DFT (r2SCAN) predicts that the (011) surface plane of vanadyl arsenate (space group P1) has an E_surf of 0.39 J/m2. DFT (r2SCAN) predicts that RuMn3Si (space group P4/nmm) (remark: the magnetic order is undecided) has a magnetization M of 0.05 μB per atom. DFT (r2SCAN) gives HfCuRbS3 (space group Cmcm) a formation energy from the elements of -1.48 eV per atom. DFT (r2SCAN) predicts that InY4N5 (space group C2/m) has a magnetization M of 0.00 μB per atom.